Calculated properties

binary-encounter-Bethe (BEB) theory on G0W0 levels//ωB97X-D3(BJ) predicts that gaseous NC4H8 (name: the neutral radical of the pyrrolidino ligand) (remark: this method missed its lab check) has a peak value of the total electron ionisation cross-section Q_ion of 13.0 Å².
binary-encounter-Bethe (BEB) theory on G0W0 levels//ωB97X-D3(BJ) gives gaseous GePhCl3 (name: trichloro(phenyl)germane) (remark: this method missed its lab check) a peak value of the total electron ionisation cross-section Q_ion of 26.5 Å².
binary-encounter-Bethe (BEB) theory on Hartree-Fock orbitals with an ωB97M-V threshold predicts that gaseous SiH2(nPr) (name: dihydrido(propyl)silicon) (remark: this method missed its lab check) has a peak value of the total electron ionisation cross-section Q_ion of 12.3 Å².
binary-encounter-Bethe (BEB) theory on G0W0 levels//ωB97X-D3(BJ) gives gaseous MoO3 (name: molybdenum trioxide) (remark: not checked against measurements) a peak value of the total electron ionisation cross-section Q_ion of 9.28 Å² and an electron energy at the ionization cross section maximum of 92 eV.
binary-encounter-Bethe (BEB) theory on Hartree-Fock orbitals with an ωB97M-V threshold predicts that gaseous BeO (name: beryllium monoxide) (remark: this method missed its lab check) has a peak value of the total electron ionisation cross-section Q_ion of 4.33 Å².
binary-encounter-Bethe (BEB) theory on Hartree-Fock orbitals with an ωB97M-V threshold gives gaseous SbH3 (name: antimony trihydride) (remark: this method missed its lab check) a peak value of the total electron ionisation cross-section Q_ion of 6.08 Å².
binary-encounter-Bethe (BEB) theory on Hartree-Fock orbitals with an ωB97M-V threshold predicts that gaseous CaCl (name: calcium monochloride) (remark: this method missed its lab check) has a peak value of the total electron ionisation cross-section Q_ion of 8.35 Å².
binary-encounter-Bethe (BEB) theory on G0W0 levels//ωB97X-D3(BJ) predicts that gaseous Mn(allyl)2 (name: bis(allyl)manganese) (remark: not checked against measurements; a ground state's spin is unsure) has a peak value of the total electron ionisation cross-section Q_ion of 21.4 Å² and an electron energy at the ionization cross section maximum of 74 eV.
binary-encounter-Bethe (BEB) theory on G0W0 levels//ωB97X-D3(BJ) gives gaseous MgMe(NH2) (name: amido(methyl)magnesium) (remark: this method missed its lab check) a peak value of the total electron ionisation cross-section Q_ion of 9.54 Å².
binary-encounter-Bethe (BEB) theory on Hartree-Fock orbitals with an ωB97M-V threshold predicts that gaseous InMe2(Me-amd) (name: (N,N'-dimethylacetamidinato)dimethylindium) (remark: this method missed its lab check) has a peak value of the total electron ionisation cross-section Q_ion of 24.2 Å².
binary-encounter-Bethe (BEB) theory on G0W0 levels//ωB97X-D3(BJ) gives gaseous YCl3(SMe2) (name: trichloro(dimethyl sulfide)yttrium) (remark: not checked against measurements) a peak value of the total electron ionisation cross-section Q_ion of 24.5 Å² and an electron energy at the ionization cross section maximum of 68 eV.
binary-encounter-Bethe (BEB) theory on G0W0 levels//ωB97X-D3(BJ) gives gaseous TaCl3(OH) (name: trichloro(hydroxo)tantalum) (remark: not checked against measurements) a peak value of the total electron ionisation cross-section Q_ion of 17.0 Å² and an electron energy at the ionization cross section maximum of 71 eV.
binary-encounter-Bethe (BEB) theory on Hartree-Fock orbitals with an ωB97M-V threshold predicts that gaseous AsH(NHMe)2 (name: bis(methylamino)arsine) (remark: this method missed its lab check) has a peak value of the total electron ionisation cross-section Q_ion of 14.4 Å².
binary-encounter-Bethe (BEB) theory on G0W0 levels//ωB97X-D3(BJ) gives gaseous SiCl2(CO) (name: carbonyldichlorosilicon) (remark: this method missed its lab check) a peak value of the total electron ionisation cross-section Q_ion of 13.1 Å².
binary-encounter-Bethe (BEB) theory on G0W0 levels//ωB97X-D3(BJ) predicts that gaseous ScH3 (name: scandium trihydride) (remark: not checked against measurements) has a peak value of the total electron ionisation cross-section Q_ion of 5.87 Å² and an electron energy at the ionization cross section maximum of 58 eV.
binary-encounter-Bethe (BEB) theory on G0W0 levels//ωB97X-D3(BJ) predicts that gaseous Nb(OEt)4 (name: tetraethoxoniobium) (remark: not checked against measurements) has a peak value of the total electron ionisation cross-section Q_ion of 36.7 Å² and an electron energy at the ionization cross section maximum of 78 eV.
binary-encounter-Bethe (BEB) theory on G0W0 levels//ωB97X-D3(BJ) gives gaseous SiOI (name: iodooxosilicon) (remark: this method missed its lab check) a peak value of the total electron ionisation cross-section Q_ion of 9.73 Å².
binary-encounter-Bethe (BEB) theory on G0W0 levels//ωB97X-D3(BJ) predicts that gaseous Mg(NMe2)(OH) (name: (dimethylamido)(hydroxo)magnesium) (remark: this method missed its lab check) has a peak value of the total electron ionisation cross-section Q_ion of 13.8 Å².
binary-encounter-Bethe (BEB) theory on G0W0 levels//ωB97X-D3(BJ) gives gaseous 1,3-C4H6 (name: 1,3-butadiene) (remark: this method missed its lab check) a peak value of the total electron ionisation cross-section Q_ion of 10.3 Å².
binary-encounter-Bethe (BEB) theory on Hartree-Fock orbitals with an ωB97M-V threshold gives gaseous GaMePh (name: methyl(phenyl)gallium) (remark: this method missed its lab check) a peak value of the total electron ionisation cross-section Q_ion of 18.7 Å².
binary-encounter-Bethe (BEB) theory on G0W0 levels//ωB97X-D3(BJ) predicts that gaseous MgEtCl (name: chloro(ethyl)magnesium) (remark: this method missed its lab check) has a peak value of the total electron ionisation cross-section Q_ion of 12.8 Å².
binary-encounter-Bethe (BEB) theory on G0W0 levels//ωB97X-D3(BJ) predicts that gaseous BMe2(NSi2H6) (name: (disilylamino)dimethylborane) (remark: this method missed its lab check) has a peak value of the total electron ionisation cross-section Q_ion of 19.0 Å².
binary-encounter-Bethe (BEB) theory on Hartree-Fock orbitals with an ωB97M-V threshold predicts that gaseous Al(SiH3)Cl2 (name: dichloro(silyl)aluminium) (remark: this method missed its lab check) has a peak value of the total electron ionisation cross-section Q_ion of 13.1 Å².
binary-encounter-Bethe (BEB) theory on Hartree-Fock orbitals with an ωB97M-V threshold gives gaseous CaMe (name: methylcalcium) (remark: this method missed its lab check) a peak value of the total electron ionisation cross-section Q_ion of 8.99 Å².